Calculated properties

Compound, Symmetry, System, Method, Remark, Result
wurtzite GaN, P63mc, "Fe on Ga's site next to interstitial Be, charge +2, spin 5/2, about Cs symmetry, nucleus: Fe with 4 N at 1.95 to 2.10 Å, part of the defect and with the most spin", r2SCAN on HSE06 geometries, -, net spin on the atom (in its Voronoi cell) 4.001 electrons
wet-etch step in which aqueous HF2⁻ breaks the Y-O bond of the Y2O3 cluster model YCl2(H2O)-OY(OH)2(H2O), -, "3 further explicit waters, etchant at 1 mol/L, a path on which the metal first binds the new group", LC-ωPBE-D3(BJ)/SMD//B3LYP-D4, "this method missed its lab check; includes the metal's uptake of water; the metal may hold too few waters; forms with a further bridge, which can be much lower, were left out", "Gibbs energy of the second transition state relative to the separated reactants (Y-F forms, 25 °C) -112.5 kJ/mol"
diamond cubic Si, Fd-3m, "substitutional selenium atom neighboring a substitutional tellurium atom, in its lowest form at each charge", r2SCAN, -, transition level above valence band (+2/+1) 0.42 eV; pressure coefficient of the transition level's height above the valence band (+2/+1) -8 meV/GPa; pressure coefficient of the transition level's depth below the conduction band (+2/+1) -10 meV/GPa
a regular Si-O bond near the interface of amorphous Y2O3 on amorphous SiO2, -, "0.7 Å into the amorphous SiO2 from interface 1, total charge 0, reaction: among the atoms of Si-O + a free H atom, a step that breaks Y-O, Y-O and Si-O and forms Y-O, Y-O, Y-O and O-H", LC-ωPBE + transition-state theory with a kT/h prefactor, one path at one site in one model; a more direct path may be much lower; an end point may not be fully relaxed; may include a change elsewhere in the stack; not checked against measurements, log10 of the zero-point-corrected forward rate per second (at 125 °C) -5.7; log10 of the zero-point-corrected forward rate per second (at 400 °C) 2.2; log10 of the zero-point-corrected reverse rate per second (at 125 °C) -9.5; log10 of the zero-point-corrected reverse rate per second (at 400 °C) -0.1